Calculated properties

According to r²SCAN + harmonic transition-state theory, a Ge dangling bond (backed by two Si and one Ge) near the interface of SiO2 on relaxed Si0.5Ge0.5(001) (0.5 Å into the Si0.5Ge0.5 from interface 2, total charge 0, reaction: Ge-H → bare Ge + H in a nearby bond) (remark: one path at one site in one model; more than one step, with one saddle converged; only H's modes are counted; no tunnelling; the same calculation in HSE06 missed its lab check) has a H/D KIE for the forward step at 125 °C of 1.8 and a H/D KIE for the forward step at 400 °C of 1.6. At the rev-vdW-DF2 level, CN(ads) → C(ads) + N(ads) on NiSi(111) with Ni/Si termination (remark: not checked against measurements; the surface itself rearranges) shows a surface reaction energy ΔE, each adsorbate in its own cell of 0.04 eV. According to r2SCAN, an O atom (bonded to 3 In and 1 Zn at 1.97 to 2.21 Å) in amorphous 5:1:6 indium-gallium-zinc oxide (undefected host, quenched structure no. 7) (remark: such values missed their lab check; a learned potential made the glass; the sign means little, as η is near 1) has a NQCC C_Q for ¹⁷O of -1.68 MHz and an electric field gradient asymmetry parameter of 0.98. According to DD-PBE0 on HSE06 geometries, Cr on the Ti site (Cr_{Ti}) in anatase titanium dioxide (charge +2, spin 1, about Cs symmetry, nucleus: O with 1 Cr at 1.87 Å and 2 Ti at 2.00 to 2.01 Å, 1.87 Å from the atom with the most spin, mean of 2 alike) (remark: a lower, rearranged state exists; the ground state is unsure) has an isotropic ¹⁷O HFCC of -4.84 MHz, a ¹⁷O anisotropic hfi parameter (A∥ − a)/2 of -5.65 MHz, a ¹⁷O quadrupolar coupling constant CQ of -3.51 MHz and a spin density integrated over the atom's Voronoi cell of 0.085 electrons. At the HSE06 level, a defect pair of N on the O site and Al on the Zr site (N_{O}–Al_{Zr}) in ordered Hf0.5Zr0.5O2 [Pc, No. 7] (polar orthorhombic phase, Hf and Zr in alternate (001) planes, charge -1, spin 1/2, on the O site with 1 Hf and 2 Zr at a mean 2.11 Å, about C1 symmetry, nucleus: O with 1 Al at 2.01 Å, 1 Zr at 2.01 Å and 1 Hf at 2.12 Å, 2.64 Å from the atom with the most spin) shows a ¹⁷O principal hyperfine coupling constant (smallest in magnitude) of -3.42 MHz, a principal component of A(¹⁷O) with the second-largest magnitude of -3.55 MHz, an oxygen-17 hyperfine interaction tensor eigenvalue farthest from zero of -15.3 MHz and a core-polarization contribution to the ¹⁷O isotropic hyperfine coupling constant of 2.96 MHz. According to RPBE//rev-vdW-DF2, cyclo[C(CH3)(NCH3)N(CH3)SiH]* + * → cyclo[C(CH3)(NCH3)N(CH3)Si]* + H* over Ni(111) (remark: no saddle was found on the path) has an Ea along the proposed path (from the adsorbed reactant) of 0.00 eV. According to optB88-vdW//rev-vdW-DF2, the fragmentation of surface-bound Mo(NH3)(PF3) into surface-bound Mo(NH3) and PF3 on the (001) face of beta-Mo2N terminated by molybdenum and nitrogen (remark: this method puts whole depositions too far uphill) has a surface reaction energy ΔE, each adsorbate in its own cell of -0.17 eV. According to r2SCAN, an O atom (bonded to 3 Hf at 2.09 to 2.16 Å and 1 Ti at 2.32 Å; bonded to the added Ti; 4.3 Å into the monoclinic HfO2(010) from the electrode's outer plane) at Ti on Hf's site (3.2 Å into the monoclinic HfO2(010) from the electrode's outer plane) in a stack of Mo(110)/m-HfO2(010)/Mo(110) stack with 5.6 extra O atoms per nm² (remark: one small model of the interface) has an O Bader charge (ground state) of -1.35 e and a change in the atom's electron count on creating its core hole, for bands within about 1 eV of the Fermi level of 0.00. According to HSE06 on r²SCAN geometries, a Ga atom (bonded to 4 O; to 5 O without the defect; 3.64 Å from the defect) at an O vacancy (charge +2; the missing O was bonded to 4 In; nearest metals In at 2.1 Å, In at 2.2 Å, In at 2.4 Å, In at 2.7 Å and In at 3.2 Å) in amorphous In-Ga oxide (In:Ga = 2:1) (remark: such values missed their lab check; a learned potential made the glass) has a ⁷¹Ga quadrupolar coupling constant C_Q of 26.6 MHz. According to rev-vdW-DF2, Al(C2H5)2Cp adsorbed on Al-terminated Ni2Al3(10-11) (remark: an adsorbate's ring lies on the surface, and has nearly left its metal; some starts fell apart, so it may be short-lived) has a nearest-neighbor distance from adsorbate Al to surface Al of 2.69 angstrom, a shortest C-Al distance (adsorbate C, surface Al) of 2.08 angstrom, a largest Al-C bond length inside the adsorbate of 2.47 angstrom and a longest carbon-carbon bond length in the adsorbate of 1.57 angstrom. At the r²SCAN+rVV10 level, one V atom on a free-standing octahedral (1T) PtS2 monolayer missing one S atom from its upper face (relaxed adsorption configuration, approached from below) shows a Bader effective charge of V, positive for electron loss of 1.25 e, a Hirshfeld magnetic moment of V of 2.65 μB, a net magnetic moment (spin) of 3 μB, a minimum V–S separation of 2.30 angstrom and a minimum V–Pt separation of 2.64 angstrom. At the ωB97M-V/C-PCM//B3LYP-D4 level, the aqueous oxidation of the Ge-Si bond of Ge(SiH3)2(OH)-SiH3 (a cluster model of SiGe) by H2O2 with F⁻ (3 further explicit waters, etchant at 1 mol/L, its parts already together, multistep oxidation) (remark: this method missed its lab check; no saddle was found, so a constrained structure stands in for it) shows a G(TS2) − G(separated reactants) for the Ge–Si bond-breaking step at 25 °C of 21.7 kJ mol⁻¹ and a Gibbs free energy of TS3 (Si–O bond formation with H transfer) relative to the separated reactants at 25 °C of 22.7 kJ mol⁻¹. According to LDA on r²SCAN+rVV10 geometries, a shorted metal-ferroelectric-metal structure of Pca2_1 Hf0.5Zr0.5O2(001) with W(110) as top and bottom electrodes (8 cation planes thick, ordered alloy, bcc W strained to fit the film, abrupt single-domain model, polarization counted from cubic fluorite, with Hf in place of all the outermost cations at its top interface, at the bottom electrode) (remark: the same calculation in r2SCAN+rVV10 missed its lab check; includes any change in the interface's bonding) has a ΔΦB for electrons (P away from electrode − P toward electrode) of -0.47 eV. According to rev-vdW-DF2//r²SCAN+rVV10, the reaction F(g) → F(surface) on F-covered Nb(110) at a coverage of 26.1 F atoms/nm², starting from the clean surface (0.92 nm^2 surface supercell) (remark: r2SCAN+rVV10 missed its lab check; a rebuilt layer, which a real surface needn't reach) has a mean energy change of the reaction on going from zero to this coverage of -5.35 eV. According to r2SCAN, Be-doped AlAs (F-43m, 6.25% of Al sites substituted, 1.4×10²¹ cm⁻³) (regularly spaced neutral dopants, constrained to the pristine r2SCAN cell, no SO coupling) (remark: not checked against measurements) has a relative band velocity at EF (doped/undoped, with the dopant-array band-folding correction) of 1.01, a fraction of spectral weight remaining in the unfolded band at the Fermi surface (FS) of 93 %, a projection of the band onto Be atoms at the Fermi surface of 2.2 % and a fraction of the band on the replaced host atom prior to doping, at the Fermi surface of 1.1 %. According to r²SCAN+rVV10, the etch step (*O)2SiCl2 + Cl2(g) → (*O)SiCl3 + *OCl (Cl2 breaking the Si-O back bond; once the site has reacted with 1 HCl) on low-cristobalite SiO2(101) carrying 4.9 single silanol (≡Si–OH) sites per nm² (supercell cross-section 1.63 nm²) has an interatomic distance between the newly bonded Si and Cl atoms in the product of 2.02 angstrom and an interatomic distance between the newly bonded O and Cl atoms in the product of 1.68 angstrom. According to r²SCAN+rVV10, a single W adatom on Al(111) with Zn in a quarter of its top layer (remark: a lower site may have been missed; the adatom is metastable, as it's lower once it enters or rearranges the surface; the adatom is partly embedded, or the surface buckles under it; functionals disagree on its spin; the added element's arrangement is assumed) has a shortest distance to an Zn atom at the most stable adsorption site of 2.42 angstrom, a height above the topmost atom of the clean surface at the most stable adsorption site of 1.28 angstrom and an unsigned Hirshfeld spin moment of the adatom in its ground-state adsorption site of 1.08 μB. According to ωB97M-V/SMD//B3LYP-D4, the reaction Si(SiH3)2F-SiH3 + NH2O⁻ (Si-Si cleavage, aqueous, Si cluster model) (1 M etchant, 3 more waters treated explicitly, associative channel) (remark: this method missed its lab check; no saddle was found, so a constrained structure stands in for it) has a ΔE_elec of TS1 (Si-O formation) vs. separated reactants of -35.1 kJ mol⁻¹. At the harmonic transition-state theory on optB88-vdW//rev-vdW-DF2 level, the dissociation of adsorbed HCOOH into adsorbed CHOH and O on Ru(0001) with 1.9 preadsorbed Cp ligands per nm² (cell cross-section 1.59 nm^2) (remark: the same calculation in rev-vdW-DF2 missed its lab check on clean surfaces' barriers; any barrier to entering the layer is left out) shows a log10 of the reactive sticking coefficient at 300 °C, neglecting site blocking by the layer of -4.1. According to r2SCAN, cleavage along a (111) plane decorated with He interstitials in rhodium [Fm-3m, No. 225] (helium sheet concentration 4.0/nm², equivalent to 1 in every 4 primitive planar cells, neutral supercell, split at an interlayer distance of 2.19 Å and then relaxed, He on the exposed face) (remark: r2SCAN probably overstates the clean faces' magnetism) has a workfunction (of the face with He) of 5.12 eV. At the DD-r²SCAN level, vanadium on the Ga site in monoclinic gallium oxide (6-fold O-coordinated Ga site, mean distance 2.00 Å, total magnetic moment 0 μB for q = +2 and 1 μB for q = +1, metastable configuration for q = +2) (remark: such values missed their lab check) shows an emission FWHM at 0 K for electron capture in charge state +2 of 0.57 eV. According to DD-PBE0, single hydrogen atom at an oxygen vacancy site in amorphous In-Ga-Mg oxide, cation ratio In:Ga:Mg = 1:1:1 (mean across sites) (remark: a learned potential made the glass; not checked against measurements) has a reaction energy per H for filling the vacancy from H2 gas (negative = favorable), charge state 0 when empty and +1 when filled, Fermi level at the CBM of 0.62 eV and a reaction energy per H for filling the vacancy from H2 gas (negative = favorable), charge state +2 when empty and +1 when filled, Fermi level at the CBM of -1.48 eV. According to HSE06, an As vacancy near the interface of pseudomorphic Al0.25Ga0.75As on GaAs(001) (9.2 Å into the GaAs from interface 1, at a site bonded to 4 Ga) (remark: one site in one model; the defect moves or rebonds away from this site) has a net spin moment of the cell at charge -3 of 0.00 μB and a shortest distance between Ga atoms on opposite sides of the vacancy, charge state -3 of 2.41 angstrom. At the DD-r²SCAN level, a defect pair of Si on the B site and Si on the B site (Si_{B}–Si_{B}) in cubic boron arsenide (energetically preferred configuration in each charge state) (remark: the pair may not be bound; not checked against measurements) shows a lowest eigenvalue of the elastic dipole tensor in charge state +2, with the Fermi level at the VBM (positive for lattice expansion) of 24.6 eV, an intermediate principal double-force moment of the defect (elastic dipole, positive = expansive), charge +2, Fermi level at the top of the valence band of 26.2 eV and a largest principal elastic dipole component, q = +2, Fermi level referenced to and set at the VBM (positive sign for lattice dilation) of 26.2 eV. According to RPBE ΔSCF on r²SCAN+rVV10 geometries, a W atom (in Cl3OW; bonded to O and 3 Cl, and to O and Ir of the surface) of reacted WOCl4 (split into Cl3OW (on Ir and O) and Cl (on Ir)) on O-covered Ir(111) (0.25 ML, fcc sites, 2×2) (coverage 0.98 × 10¹⁴ cm⁻²) (remark: not checked against measurements; other products may be lower; less sure for a transition metal in a compound) has an EB(W 4f7/2) + φ(adsorbate-free surface) − EB(W 4f7/2 of gaseous WOCl4, site bonded to O and 4 Cl) of -3.54 eV. According to r²SCAN on HSE06 geometries, a defect pair of Ta on the Hf site and Sc on the Hf site (Ta_{Hf}–Sc_{Hf}) in baddeleyite-type hafnium oxide (charge +1, spin 1/2, about C1 symmetry, nucleus: Ta with 7 O at 1.94 to 2.23 Å, part of the defect, 5.35 Å from the atom with the most spin) has a spin density integrated over the atom's Voronoi cell of 0.000 electrons. According to PBE0-D3(BJ)//ωB97X-D3(BJ), the gas-phase protolysis Pt(CH3)2CpI + HI → Pt(CH3)CpI2 + CH4 (remark: the same calculation in ωB97M-V missed its lab check on transition metals' reaction enthalpies) has a molar reaction enthalpy ΔrH at T = 298 K of -101.6 kJ mol⁻¹. According to r²SCAN + Kubo-Greenwood on PBEsol geometries, randomly placed Al vacancies in Ni5Al3 [Cmmm] (6.2 per 100 lattice sites, or 17% of the Al sites, begun with parallel moments, atoms at rest, averaged over directions, two spin channels in parallel) (remark: spin mixing could raise it; this functional tends to overestimate metals' moments) has a residual resistivity ρ0 of 77.2 uOhm cm and a residual resistivity per unit defect concentration of 12 μΩ cm per % of sites. At the HSE06 on r²SCAN geometries level, an H on metal at an O vacancy holding one H (charge +1) in amorphous 1:4:1 indium-gallium-zinc oxide (remark: such values missed their lab check, which had only other elements; a learned potential made the glass; some sites include a lasting rearrangement of the glass) shows a magnitude of the ²H NQCC C_Q, 24-site average of 0.075 MHz, a ²H C_Q magnitude (min. of 24 sites) of 0.040 MHz, a ²H quadrupole coupling e²qQ/h (C_Q), largest magnitude among 24 sites of 0.113 MHz, a 1σ scatter of absolute ²H C_Q values over 24 sites of 0.014 MHz, a mean magnitude of the nuclear quadrupole coupling constant C_Q of ²H over the 6 sites bonded to 1 Ga of 0.073 MHz and a mean magnitude of the nuclear quadrupole coupling constant C_Q of ²H over the 10 sites bonded to 2 Ga of 0.079 MHz. According to r²SCAN on HSE06 geometries, a defect pair of P on the Si site and F on the O site (P_{Si}–F_{O}) in zirconium silicate [I41/amd, No. 141] (charge +1, spin 1/2, about Cs symmetry, nucleus: F with 2 Zr at 2.09 to 2.23 Å and 1 O at 2.40 Å, part of the defect, 2.65 Å from the atom with the most spin) (remark: this charge is never the stable one; in a test radical the isotropic part was over 25% off the all-electron value) has an a_iso(¹⁹F) of -0.04 MHz and an anisotropic ¹⁹F hyperfine constant b (A∥ = a + 2b) of 2.31 MHz. At the r²SCAN+rVV10 level, an antiparallel bilayer of GaSe-type AlS midway between AbbA BaaB and AbbA CbbC stacking (anion positions in capital letters, lowest atomic plane first) (remark: not checked against measurements) shows a stacking energy relative to AbbA BaaB of 12.81 meV per unit cell and a van der Waals gap (distance between facing atomic planes) of 3.369 angstrom. According to rev-vdW-DF2, SiHI2 adsorbate on tetragonal WSi2(112) (Si termination) precovered with CH3 at 4.8 nm⁻² (cell cross-section 1.24 nm^2) (remark: the surface itself rearranges; the layer rearranges into a higher form than its reference, and a lower one may exist) has a shortest Si-W distance (adsorbate Si, surface W) of 2.56 angstrom, a nearest-neighbor distance from adsorbate Si to surface Si of 2.74 angstrom, a largest I-Si bond length inside the adsorbate of 2.55 angstrom and a r(Si–H) within the adsorbate of 1.51 angstrom.